β-Si$_{3}$N$_{4}$(10-10) bearing 4.5 NH$_{2}$ and 4.5 NH per nm², following the adsorption of 3.0 HCl per nm², 1.32 nm² surface cell | r2SCAN+rVV10 (remark: from a provisional projection) | mean H-N ICOHP for added H bonded to 1 N: -8.38 eV | avg. H-N bond order from ICOBI, added H on 1 N: 0.78
reconstructed α-cristobalite SiO$_{2}$(101) with NH$_{2}$, after adsorbing 1.2 HCl per nm², 1.63 nm² surface cell | r2SCAN+rVV10 (remark: from a provisional projection; the surface is metastable, as it has a lower form) | mean H-N ICOHP for added H bonded to 1 N: -8.33 eV | avg. H-N bond order from ICOBI, added H on 1 N: 0.76
(0001)-oriented GaN with NH$_{2}$ (θ = 0.75) and NH$_{3}$ (θ = 0.25) preadsorbed on separate top Ga atoms, plus HCl adsorbed at an areal density of 3.8 × 10¹⁴ cm⁻², 1.05 nm² surface cell | r2SCAN+rVV10 (remark: a rebuilt layer, which a real surface needn't reach; from a provisional projection; the polar slab has an unscreened field) | mean H-N ICOHP for added H bonded to 1 N: -8.84 eV | avg. H-N bond order from ICOBI, added H on 1 N: 0.81